r2SCAN+U predicts that CrAl3O6 (R3) has a highest magnetic moment on any atom of 2.42 Bohr magnetons, a magnetisation μ0M of 0.00 T and an E(lowest non-FM order) − E(FM) of -2 meV per magnetic atom.
r2SCAN+U predicts that FePt2SbO8 (Cmmm) has a highest magnetic moment on any atom of 3.98 Bohr magnetons, a magnetisation μ0M of 0.00 T and an E(lowest non-FM order) − E(FM) of -24 meV per magnetic atom.
DFT-r2SCAN gives MgCoO2 (P3m1) a highest magnetic moment on any atom of 2.40 Bohr magnetons and a magnetisation μ0M of 0.00 T.
r2SCAN+U gives NpNa4O5 (I4/m) a highest magnetic moment on any atom of 1.02 Bohr magnetons, a magnetisation μ0M of 0.00 T and an E(lowest non-FM order) − E(FM) of -3 meV per magnetic atom.
DFT-r2SCAN predicts that FeCrW2N4 (P21/m) has a highest magnetic moment on any atom of 3.24 Bohr magnetons, a magnetisation μ0M of 0.00 T, an absolute DOS spin polarization at EF of 0.00 % and an E(lowest non-FM order) − E(FM) of -142 meV per magnetic atom.
r2SCAN+U predicts that ScCu2O4 (C2/c) has a highest magnetic moment on any atom of 0.63 Bohr magnetons, a magnetisation μ0M of 0.00 T and an E(lowest non-FM order) − E(FM) of -5 meV per magnetic atom.
DFT-r2SCAN predicts that MnCaSiS4 (Ama2) has a highest magnetic moment on any atom of 4.20 Bohr magnetons, a magnetisation μ0M of 0.00 T and an E(lowest non-FM order) − E(FM) of -26 meV per magnetic atom.
DFT-r2SCAN predicts that PdU2S4 (Fdd2) has a highest magnetic moment on any atom of 1.94 Bohr magnetons, a magnetisation μ0M of 0.31 T and an E(lowest non-FM order) − E(FM) of 3 meV per magnetic atom.
DFT-r2SCAN predicts that V7Si2N10 (P6_3/mmc) (remark: the magnetic order is undecided) has a highest magnetic moment on any atom of 0.19 Bohr magnetons, a magnetisation μ0M of 0.04 T and an absolute DOS spin polarization at EF of 53 %.
DFT-r2SCAN predicts that AuPt3O6 (Cmmm) has a highest magnetic moment on any atom of 0.39 Bohr magnetons, a magnetisation μ0M of 0.08 T, an absolute DOS spin polarization at EF of 17 % and an E(lowest non-FM order) − E(FM) of 4.2 meV per magnetic atom.
DFT-r2SCAN gives Ir3AuO8 (Cmmm) a highest magnetic moment on any atom of 0.24 Bohr magnetons, a magnetisation μ0M of 0.00 T, an absolute DOS spin polarization at EF of 0.00 % and an E(lowest non-FM order) − E(FM) of -12 meV per magnetic atom.
r2SCAN+U gives ZnFeO2 (P42/mmc) a highest magnetic moment on any atom of 3.47 Bohr magnetons, a magnetisation μ0M of 0.00 T and an E(lowest non-FM order) − E(FM) of -30 meV per magnetic atom.